Compound, Symmetry, Method, Result
RbBiCoF6, P3, r2SCAN+U, magnetisation 0.23 T
tetragonal FeCo2Ni, #119, DFT-r2SCAN, magnetisation 1.87 T; spin polarisation at Fermi level -60 %
monoclinic SrAuVTe3, #11, r2SCAN+rVV10, magnetisation 0.15 T; spin polarisation at Fermi level 85 %
monoclinic Zn3Fe8GaO16, #6, r2SCAN+U, magnetisation 0.039 T
KNpF6, R-3m, r2SCAN+U, magnetisation 0.11 T
trigonal PdRe2O8, #147, r2SCAN+rVV10, magnetisation 0.13 T
tetragonal NaSrZn2F8, #82, DFT-r2SCAN, magnetisation 0.072 T; spin polarisation at Fermi level -100 %
tetragonal CeFe2Ge2, #139, DFT-r2SCAN, magnetisation 0.82 T; spin polarisation at Fermi level 13 %
Ag3CoBr2Cl6, P-1, r2SCAN+U, magnetisation 0.15 T; spin polarisation at Fermi level 16 %
CUBICON-type Na3VP3O9N, -, r2SCAN+U, magnetisation 0.11 T
tetragonal TiMnRh2, #123, DFT-r2SCAN, magnetisation 0.99 T; spin polarisation at Fermi level -26 %
orthorhombic Mn3Fe13, #38, DFT-r2SCAN, magnetisation 2.21 T; spin polarisation at Fermi level -47 %